Simulation summary

crystal & space group & case & method & remark & result \\
\hline
scission by aqueous HF$_{2}$⁻ of the Ge–N bond in a GeF$_{3}$-NH$_{2}$ cluster modeling the oxidized surface of germanium nitride & - & associative attack at 1 molar etchant, with 3 more water molecules included explicitly & r²SCAN-D4/SMD//B3LYP-D4 & this method missed its lab check; no saddle was found, so a constrained structure stands in for it & ΔG‡(TS1) vs. separated reactants (Ge–O formation, 25 °C) 26.2 kJ mol⁻¹ \\
MgO & Fm-3m & Ag on Mg's site, net spin 2 μB at charge +1 and 1 μB at charge 0 & HISS & - & ΔQ (+1/0) 1.36 amu^½ Å; maximum displacement of any atom between the q = +1 and q = 0 geometries 0.17 Å \\
C on Ga's site with added H near the interface of Si3N4 on the polar faces of GaN & - & 3.7 Å from the Si$_{3}$N$_{4}$/Ga-face GaN(0001) interface (interface 1), on the GaN side & HSE & one site in one model; not checked against measurements & H binding energy at fixed charge state q = 0 (free-atom reference, positive = bound) 3.82 eV; E$_{bind}$(H) (isolated-atom reference, exothermic positive, E$_{F}$ = E$_{CBM}$ of GaN) 3.82 eV \\
BN & F-43m, No. 216 & Mg-Mg pair (MgB–MgB), charge 0, spin 1, about C2v symmetry, nucleus: B with 4 N at 1.50 to 1.63 Å, 3.44 Å from the atom with the most spin, mean of 2 alike & DD-PBE0 on HSE06 geometries & probably depends on the cell's size & isotropic hyperfine parameter a for ¹¹B -5.59 MHz; b(¹¹B) (A∥ = a + 2b) 0.43 MHz; ¹¹B quadrupolar coupling constant C$_{Q}$ -0.69 MHz; integrated spin magnetization in the atom's Voronoi volume -0.001 electrons \\